Calculated properties

We ran SG4 on CoIr4Ru4 in I4/mmm and found that its density of states within about 0.4 eV of the Fermi level is 1.000 states/eV per atom.
We ran HSE06 hybrid DFT on Ba8Sr6Ir in R-3 and found that its density of states within about 0.4 eV of the Fermi level is 1.020 states/eV per atom.
When La3O8 in P-31m is calculated with BLYP+U+SOC, the density of states within about 0.4 eV of the Fermi level is 1.617 states/eV per atom.
We ran r2SCAN meta-GGA on Ni2MgSi2 in I4/mmm and found that its density of states within about 0.4 eV of the Fermi level is 0.462 states/eV per atom.
When a neutral vacancy on the vanadium sublattice in PVS4 in P-1 (36-atom supercell) is calculated with N12, the density of states within about 0.4 eV of the Fermi level is 0.387 states/eV per atom.
When a neutral vacancy on the In sublattice in In3AgY3Ge2 in P31m (27-atom supercell) is calculated with HSE06 hybrid DFT, the density of states within about 0.4 eV of the Fermi level is 0.404 states/eV per atom.
When a neutral Pd self-interstitial in PdSbF6 in Fm-3m (32-atom supercell) is calculated with r2SCAN meta-GGA, the density of states within about 0.4 eV of the Fermi level is 0.840 states/eV per atom.
When Ta2W2S7Te in P3m1 is calculated with HSE06+D3(BJ), the density of states within about 0.4 eV of the Fermi level is 0.286 states/eV per atom.